monoclinic Sc3Al8Ge (space group C2/m, No. 12) by r²SCAN => formation energy -0.45 eV per atom
(101) tetragonal Ti5NbTe2 surface (space group P-4m2, No. 115) by r²SCAN+rVV10 => γ_surf 1.59 J/m2
(001) tetragonal LaBiV2O8 surface (space group I-4, No. 82) by r²SCAN => γ_surf 0.62 J/m2
cubic Ca2HgSi (space group Fm-3m, No. 225) by r²SCAN => formation energy -0.53 eV per atom
CdIn5S8 (space group F-43m) by r²SCAN+rVV10 => shear elastic modulus 14 GPa, Young modulus 40 GPa
(211) tetragonal MgSiTeO6 surface (space group P42nm, No. 102) by r²SCAN (remark: may be polar) => γ_surf 1.46 J/m2
monoclinic TlVTeO6 (space group Cc, No. 9) by r²SCAN+U => formation energy -1.61 eV per atom
monoclinic Lu7ThV5Re2OsB32 (space group Pm, No. 6) by HSE06 (remark: the magnetic order is undecided) => magnetic moment per atom 0.00 μ_B/atom
trigonal LiSrCu2Sb2 (space group P-3m1, No. 164) by r²SCAN => ρ(300 K) for 8 nm × 8 nm wire from r2SCAN 42.5 μΩ-cm
Mg3Al4C4Se (space group R-3m) by Meep, on r²SCAN with the gap of HSE06 => flat-lens zone efficiency η under 633 nm illumination 70 %
cubic VIrGe (space group F-43m, No. 216) by HSE06 => calculated smallest direct band-gap energy Eg,dir 1.91 eV, D_calc 10.88 g cm⁻³
WSi2N4 (space group R3m) by DD-RSH-CAM with spin-orbit coupling => calculated energy by which the lowest direct gap exceeds the band gap with the DD-RSH-CAM functional 0.09 eV
cubic V6IrSi (space group F4132, No. 210) by r²SCAN => atomic volume 13.1 Å3/atom
tetragonal Y3SiSe2 (space group I4/mmm, No. 139) by PBEsol => formation energy -1.57 eV per atom
tetragonal ordered ZnSb1.5As0.5 (space group P41, No. 76), temperature: 900, bands: hse06, carriers: electrons, doping: 19 by r²SCAN's bands fitted to HSE06's (with spin-orbit coupling) => Eg used (HSE06+SOC) 0.73 eV
rhombohedral Sn3As2 (space group R-3m, No. 166) by phonons alone in r²SCAN, at 300 K => electronic mean free path ℓ at room temperature calculated with r²SCAN 7.9 nm
SrAg4Bi2 (space group R-3m) by optB86b-vdW => D_calc 9.20 g cm⁻³, formation energy with respect to competing phases 68 meV/atom, Fermi-level density of states 0.18 per eV per atom
Ba3Au3InO6 (space group R-3m) by r²SCAN => D_calc 7.30 g cm⁻³, formation energy with respect to competing phases 109 meV/atom, cohesive energy of the solid 4.44 eV per atom
monoclinic ZnGaGeN3 (space group P21, No. 4) by r²SCAN => D_calc 6.09 g cm⁻³, formation energy with respect to competing phases 3 meV/atom, cohesive energy of the solid 4.20 eV per atom
tetragonal ordered BeSn0.5Si0.5P2 (space group I-4, No. 82) by r²SCAN => atomic volume 18.2 Å3/atom
rhombohedral TlHg3Cd3SnSb3Se12 (space group R3, No. 146), temperature: 300 by Boltzmann equation in r²SCAN+rVV10 => isotropic average of the lattice thermal conductivity tensor at room temperature (Boltzmann transport, r2SCAN meta-GGA) 0.27 W/mK, lowest principal lattice thermal conductivity at room temperature from the phonon Boltzmann equation with r2SCAN force constants 0.23 W/mK, max-to-min anisotropy ratio of the phonon thermal conductivity at room temperature from r²SCAN BTE calculations 1.57, r2SCAN+vdW average phonon linewidth-to-frequency ratio at room temperature 4.4 %, wave-like tunneling fraction of the lattice thermal conductivity at room temperature from r2SCAN with van der Waals corrections 46 %
orthorhombic SrRhAl3Si3 (space group Pmm2, No. 25) by r²SCAN => atomic volume 18.1 Å3/atom
tetragonal K16Na2Ni9O18 (space group I4/mmm, No. 139) by r²SCAN+U => shear elastic modulus 17 GPa, Young modulus 43 GPa
monoclinic ordered MgHf0.5Zr1.5N3 (space group C2, No. 5) by r²SCAN => reflectivity difference ΔR between polarisations at λ = 555 nm 4 points
double perovskite Ba2MnWO6 by r²SCAN+U => atomic volume 13.9 Å3/atom
triclinic Cs2KAgAl4O8 (space group P-1, No. 2), temperature: 300 by Boltzmann equation in PET-MAD, on a structure that the potential relaxed and DFT didn't => off-diagonal fraction κOD/κL at room temperature (phonon Boltzmann transport, MLFF) 33.86 %, Γ_4ph/Γ_total of heat-carrying modes (300 K, BTE, ML potential) 12.3 %, mean free path above which phonons carry half of the heat at room temperature (Boltzmann transport, machine-learned potential) 2.7 nm, lattice thermal conductivity κa at room temperature (Boltzmann transport, ML potential) 1.67 W/mK, κ_lat along the b axis at room temperature from the phonon Boltzmann equation with a machine-learned potential 0.49 W/mK, κL along c at room temperature (MLIP-BTE) 1.53 W/mK
orthorhombic Pd2CuZn2Al (space group Pmc21, No. 26) by r²SCAN => median-to-maximum ratio of the plasma frequencies along the three principal axes 0.98, solar absorptance of a flat surface 21 %, daylight transmittance at a film thickness of 10 nm 60 %, Q_LSP (−ε′/ε″) at 800 nm 4.42, reflectance (800 nm) 92 %, reflectivity difference ΔR between polarisations at λ = 800 nm 0 points
(210) C15 TaV2 surface by r²SCAN+rVV10 => work function 3.87 eV
PtHf5Sn6S24 (space group P-31m) by rev-vdW-DF2 => D_calc 5.25 g cm⁻³, formation energy with respect to competing phases 47 meV/atom
Y2Os3Ge5 (space group C2/c) by Meep, on r²SCAN => dense-line contrast of the mask 94.6 %, mask's best-focus shift between two pitches 5.7 nm
tetragonal GeO2 (space group I41/amd, No. 141) by r²SCAN => bulk modulus B 200 GPa; vs lab value: GeO2 (rutile, P42/mnm): bulk modulus 258 GPa (K' fixed at 7)
rhombohedral AlS (space group R3m, No. 160) by HSE06+D3 => atomic volume 20.9 Å3/atom